ordered In₀.₇₅Ga₀.₂₅Se₀.₇₅S₀.₂₅ [Pmc2₁], freestanding sheet, 1L by PET-OMat-S+D3(BJ) (machine-learned potential) -> cleavage energy E_cl 0.30 J/m2
RbCl2F [Cm] by HSE06 -> theoretical smallest direct gap 4.573 eV